According to DFT-r2SCAN, PbW2Re2O12 (Fmmm) has a bulk modulus of 235 GPa.

According to r²SCAN+rVV10, LiW2O4Br5 (P-1, no. 2) has a bulk modulus of 20 GPa.

At the r²SCAN+rVV10 level, ScAlSe3 (R3m, no. 160) shows a bulk modulus of 39 GPa.

At the DFT-r2SCAN level, Y5Mg4In17Sn4N30 (P3, no. 143) shows a bulk modulus of 136 GPa.

At the r²SCAN+rVV10 level, Ag2SiTe3 (Cmc21, no. 36) shows a bulk modulus of 48 GPa.

At the r²SCAN+rVV10 level, AgBi4Cu3O4S4 (P-42m) shows a bulk modulus of 96 GPa.

According to DFT-r2SCAN, Pd6PH3 (Pmma, no. 51) has a bulk modulus of 172 GPa.

At the DFT-r2SCAN level, ScTi4N4 (I4/m, no. 87) shows a bulk modulus of 226 GPa.

At the DFT-r2SCAN level, Hf4SnGe3Te4 (P-42m, no. 111) shows a bulk modulus of 39 GPa.

According to DFT-r2SCAN, ScMg3Si4 (Pmm2, no. 25) has a bulk modulus of 78 GPa.

At the DFT-PBEsol level, Ba2CeGeO6 (Fm-3m, no. 225) shows a bulk modulus of 150 GPa.

According to DFT-r2SCAN, Ba2CaAgHf3TaO12 (P1, no. 1) has a bulk modulus of 156 GPa.

According to DFT-r2SCAN, cubic spinel Zn2SiO4 has a bulk modulus of 211 GPa.

According to DFT-r2SCAN, Li4Al4Ti2Nb4WO25 (P1) has a bulk modulus of 170 GPa.

At the r²SCAN+rVV10 level, Ga2SnSe3 (P3m1, no. 156) shows a bulk modulus of 26 GPa.

According to DFT-r2SCAN, Re2Al3Si (P4mm, no. 99) has a bulk modulus of 206 GPa.

At the r²SCAN+rVV10 level, NaCuAl2Te4 (I-4, no. 82) shows a bulk modulus of 43 GPa.

According to DFT-r2SCAN, MgZn2-type ZrTc2 has a bulk modulus of 228 GPa.

According to DFT-r2SCAN, CaGaB2O5(OH) (Pna21) has a bulk modulus of 90 GPa.

At the r²SCAN+rVV10 level, LaBe2B3O8 (P1, no. 1) shows a bulk modulus of 183 GPa.

According to DFT-r2SCAN, TiO2 (C2/m, no. 12) has a bulk modulus of 98 GPa. Experimentally, TiO2 (tetragonal) has a bulk modulus of 210.6 GPa (single crystal, 293 K, Reuss value from single-crystal elastic constants).

According to r²SCAN+rVV10, LaCo4Sn3Sb9 (P1, no. 1) has a bulk modulus of 97 GPa.

According to r²SCAN+rVV10, Pt2AuIn3Sn3 (P3m1, no. 156) has a bulk modulus of 98 GPa.

According to DFT-r2SCAN, In2Ga3O6N (R3m, no. 160) has a bulk modulus of 195 GPa.